Calculated properties

formula & space group & case & theory & remark & result \\
\hline
VSiC2 & P3m1, trigonal & with the lattice vectors of NbSiC2 & PBEsol & - & mean Fermi velocity 2.068 10⁵ m/s; largest spin moment on one atom 0.646 μB \\
ZrN & P63/mmc & +3% biaxial strain in the (0001) plane, other dimensions held & optB88-vdW & doubtful & mean Fermi velocity 4.403 10⁵ m/s \\
Mg2PdZn & P4/mmm, tetragonal & -3% [110] uniaxial strain & r²SCAN & doubtful & mean Fermi velocity 9.225 10⁵ m/s \\
TiCoAgAl & P4mm, tetragonal & -2.4% isotropic strain within the (001) plane & WC & doubtful & mean Fermi velocity 2.491 10⁵ m/s \\
AuBNCl & P3m1 & - & vdW-DF-cx & - & mean Fermi velocity 1.770 10⁵ m/s \\
Hg (elemental mercury) & P6/mmm, hexagonal & +0.8% [0001] uniaxial strain & WC & - & mean Fermi velocity 10.22 10⁵ m/s \\
Co2AgTi & P-6m2 & - & PBE & - & mean Fermi velocity 3.148 10⁵ m/s; spin polarisation near the Fermi level -8.39 %; largest spin moment on one atom 0.693 μB; Drude plasma energy (mean over directions) 4.301 eV; Drude plasma energy (in the basal plane) 4.689 eV; Drude plasma energy (along c) 3.395 eV \\
InSe & P63mc & - & LDA & doubtful & mean Fermi velocity 4.560 10⁵ m/s \\